Calculated properties

SbTlF6 [R-3, #148] by PET-MAD-S 1.6 (machine-learned potential) -> lowest zone-center optical phonon frequency (negative if imaginary) 41.89 cm⁻¹